We ran r2SCAN+rVV10 on Co8 Si1(1 1 0) (No. 139) (20.8 Å thick film) and found that its average DOS within approximately ±0.2 eV of the Fermi level is 0.661 states/eV per atom, its DOS spin polarization near E<sub>F</sub> is -53.94 % and its maximum local spin moment is 1.933 μB. We ran hybrid DFT (HSE06) on Mn1 Zr4(1 0 0) (No. 87) (11.7 Å thick film) and found that its average DOS within approximately ±0.2 eV of the Fermi level is 0.576 states/eV per atom. We ran v2-sregTM on Cr2 Mo1 W3 (No. 123) and found that its average DOS within approximately ±0.2 eV of the Fermi level is 0.534 states/eV per atom. We ran optB88-vdW on Al1 Co3 Mn2(0 1 0) (No. 65) (5.9 Å thick film) and found that its average DOS within approximately ±0.2 eV of the Fermi level is 1.018 states/eV per atom, its DOS spin polarization near E<sub>F</sub> is 13.09 % and its maximum local spin moment is 3.033 μB. We ran hybrid DFT (HSE06) on the (100) surface of SrMgZnGe2 (I-4m2) (8.8 Å film) and found that its average DOS within approximately ±0.2 eV of the Fermi level is 0.250 states/eV per atom. We ran SG4 on the (110) surface of Y3Pt2Ni (P4/mmm) (12.1 Å film) and found that its average DOS within approximately ±0.2 eV of the Fermi level is 0.646 states/eV per atom. When the (101) surface of LaRu2Sb2 (I4/mmm) (12.3 Å film) is calculated with N12, the average DOS within approximately ±0.2 eV of the Fermi level is 0.808 states/eV per atom. We ran hybrid DFT (HSE06) on a (100)-oriented slab of Au4 Ga1 Hf1 (film thickness ca. 7 Å, Miller indices {110} in the underlying tetragonal lattice, Ni substitution at the outermost Au positions) (remark: doubtful) and found that its average DOS within approximately ±0.2 eV of the Fermi level is 0.487 states/eV per atom. When La1 Pd1 Si1 (No. 194) is calculated with HSE12s, the average DOS within approximately ±0.2 eV of the Fermi level is 0.555 states/eV per atom. When As1 N2 U2(11-20) (No. 164) (5.7 Å thick film) is calculated with DFT (LDA), the average DOS within approximately ±0.2 eV of the Fermi level is 1.965 states/eV per atom, the DOS spin polarization near E<sub>F</sub> is 80.46 % and the maximum local spin moment is 1.001 μB. We ran DFT (r2SCAN) on the (100) surface of SrRh2Zn2 (I4/mmm) (8.5 Å film) and found that its average DOS within approximately ±0.2 eV of the Fermi level is 0.507 states/eV per atom. When a (101) film of RhAuIn4 (about 7 Å thick ({111} on the underlying cubic axes), with Al for the outermost In) is calculated with hybrid DFT (HSE06) (remark: doubtful), the average DOS within approximately ±0.2 eV of the Fermi level is 0.478 states/eV per atom. We ran HISS on Mg1 Sc1 Zr2(1 1 0) (No. 25) (7.7 Å thick film) and found that its average DOS within approximately ±0.2 eV of the Fermi level is 1.066 states/eV per atom. We ran hybrid DFT (HSE06) on Bi1 Hf1 Mg1(1 0 0) (No. 129) (4.3 Å thick film) and found that its average DOS within approximately ±0.2 eV of the Fermi level is 0.812 states/eV per atom. When the (110) surface of MnFe2PtNi2 (P4mm) (3.7 Å film) is calculated with N12 (remark: not the ground state), the average DOS within approximately ±0.2 eV of the Fermi level is 1.019 states/eV per atom and the maximum local spin moment is 3.732 μB. We ran DFT-PBEsol on Au1 Pt5 V4(1 1 0) (No. 123) (5.7 Å thick film) and found that its average DOS within approximately ±0.2 eV of the Fermi level is 0.970 states/eV per atom. When the (001) surface of Rh2AsSb (P21/c) (5.8 Å film) is calculated with DFT-PBEsol, the average DOS within approximately ±0.2 eV of the Fermi level is 0.735 states/eV per atom. When Cu1 Nb1 Sn1(0 1 0) (No. 62) (3.9 Å thick film) is calculated with r2SCAN+D3(BJ)-ATM, the average DOS within approximately ±0.2 eV of the Fermi level is 0.630 states/eV per atom. We ran vdW-DF2 on a (001)-oriented slab of Ir2 Mo1 (film thickness ca. 11 Å, {0001} surface in the underlying hexagonal setting, Ni substitution at the outermost Ir positions) and found that its average DOS within approximately ±0.2 eV of the Fermi level is 0.951 states/eV per atom. We ran DFT (LDA) on In1 P1 Sr1(1 0 0) (No. 62) (11.1 Å thick film) and found that its average DOS within approximately ±0.2 eV of the Fermi level is 0.431 states/eV per atom. We ran r2SCAN+SOC on Ca1 Cu6 Y2(10-10) (No. 191) (18.8 Å thick film) (remark: doubtful) and found that its average DOS within approximately ±0.2 eV of the Fermi level is 0.600 states/eV per atom. We ran DFT (r2SCAN) on Fe4Ni5 (I4/mmm) and found that its average DOS within approximately ±0.2 eV of the Fermi level is 0.872 states/eV per atom, its DOS spin polarization near E<sub>F</sub> is -68.64 % and its maximum local spin moment is 3.051 μB. When the (101) surface of Rh2PdZn3 (P4/mmm) (11.3 Å film) is calculated with r2SCAN+D3(BJ)+SOC, the average DOS within approximately ±0.2 eV of the Fermi level is 0.482 states/eV per atom. We ran DFT (LDA) on Ba1 Ca1(1 1 0) (No. 129) (9.9 Å thick film) and found that its average DOS within approximately ±0.2 eV of the Fermi level is 0.855 states/eV per atom.